DFT results

According to PBE, TiO$_{2}$-II (at 6 GPa) has a hole mass (harmonic mean over directions) of 1.146 m_e. When TiO2 (anatase, I41/amd) at ambient pressure is measured, the hole mass is 0.8 m_e (298 K).

According to PBEsol, half-Heusler HfPtGe (F$\bar{4}$3m, cubic) has a hole mass (harmonic mean over directions) of 0.335 m_e, a shear modulus (Hill average) of 65.71 GPa, a Young's modulus (Hill average) of 174.0 GPa, an elastic constant C11 of 227.2 GPa and an elastic constant C12 of 134.1 GPa.

At the revTPSS level, monoclinic LiBO$_{2}$ (-1.5% uniaxial strain along [001]) shows a hole mass (harmonic mean over directions) of 1.921 m_e, an energy relative to the unstrained cell of 1.311 meV/atom and a uniaxial stress, positive in tension of -0.649 GPa.

According to rev-vdW-DF2, SBr (Aea2, orthorhombic) (remark: doubtful) has a hole mass (harmonic mean over directions) of 0.995 m_e.

According to PBE, YTaO4 (P21) (+0.8% biaxial strain in the (001) plane) has a hole mass (harmonic mean over directions) of 1.880 m_e and a mean in-plane stress, positive in tension of 2.541 GPa.

At the PBEsol level, La2Zr2O7 (Fd-3m) (remark: doubtful) shows a hole mass (harmonic mean over directions) of 0.803 m_e.

At the MS2 level, a sheet of GeI$_{2}$ shows a hole mass (harmonic mean over directions) of 0.817 m_e.

According to BLYP, Hf$_{2}$ZrTiO$_{8}$ (R3m, rhombohedral) has a hole mass (harmonic mean over directions) of 0.745 m_e.

At the PBEsol level, Cd$_{2}$ZnTe$_{3}$ (I$\bar{4}$m2, tetragonal) (-3% uniaxial strain along [001]) shows a hole mass (harmonic mean over directions) of 0.186 m_e, an energy relative to the unstrained cell of 2.637 meV/atom and a uniaxial stress, positive in tension of -0.808 GPa.

At the PBEsol level, ZnTlGaO$_{4}$ (R3m, rhombohedral) (+2% uniaxial strain along [11-20]) (remark: doubtful: the gap is so narrow that the bands may be inverted) shows a hole mass (harmonic mean over directions) of 1.918 m_e.

At the PBE level, ZnSiO$_{3}$ (R32, rhombohedral) (+2% biaxial strain in the (0001) plane) (remark: doubtful) shows a hole mass (harmonic mean over directions) of 2.314 m_e.

At the PBEsol level, GeSi$_{2}$O$_{6}$ (C2, monoclinic) (-0.75% uniaxial strain along [001]) (remark: doubtful) shows a hole mass (harmonic mean over directions) of 3.349 m_e.

According to PBEsol, Li$_{8}$TiO$_{6}$ (R$\bar{3}$, rhombohedral) (at 9 GPa) has a hole mass (harmonic mean over directions) of 1.171 m_e.

At the LDA level, VAsO$_{5}$ (P$\bar{1}$, triclinic) (+3% biaxial strain in the (001) plane) (remark: doubtful) shows a hole mass (harmonic mean over directions) of 6.401 m_e.

According to r²SCAN, MgCdZn$_{2}$O$_{4}$ (Pmm2, orthorhombic) (-3% biaxial strain in the (100) plane, other dimensions held) (remark: doubtful) has a hole mass (harmonic mean over directions) of 0.723 m_e.

According to PBEsol, Pb$_{2}$NiWO$_{6}$ (Fm$\bar{3}$m, cubic) (remark: doubtful) has a hole mass (harmonic mean over directions) of 0.718 m_e.

According to PBE, CdZn$_{4}$S$_{4}$Se (R3m, rhombohedral) has a hole mass (harmonic mean over directions) of 0.411 m_e.

At the PBEsol level, PbZrO$_{3}$ (I4/mcm, tetragonal) shows a hole mass (harmonic mean over directions) of 0.728 m_e.

According to GFN1-xTB (tight binding), MoSSe (P3m1, trigonal) (+1.5% biaxial strain in the (0001) plane) (remark: doubtful: it relaxed to a cell whose proportions differ from the given one's by over 8%) has a hole mass (harmonic mean over directions) of 1.426 m_e, an energy relative to the unstrained cell of 4.440 meV/atom and a mean in-plane stress, positive in tension of 2.424 GPa.

According to PBE, Ba$_{3}$ZrTi$_{2}$O$_{9}$ (Pmm2, orthorhombic) (+2.25% shear strain between [100] and [010]) (remark: doubtful) has a hole mass (harmonic mean over directions) of 1.372 m_e.

According to mBJ, Ge5HfN8 (R-3m) has a hole mass (harmonic mean over directions) of 0.584 m_e.

At the PBEsol level, CoRh$_{2}$O$_{4}$ (Fd$\bar{3}$m, cubic) (-1% biaxial strain in the (001) plane) (remark: doubtful: the gap is so narrow that the bands may be inverted) shows a hole mass (harmonic mean over directions) of 0.818 m_e.

At the LDA level, ZrSiC$_{2}$ (P6$_{3}$mc, hexagonal) shows a hole mass (harmonic mean over directions) of 0.182 m_e.

At the PBEsol level, In$_{3}$ScN$_{4}$ (Pc, monoclinic) (on the lattice of In3AlN4) (remark: doubtful) shows a hole mass (harmonic mean over directions) of 0.464 m_e.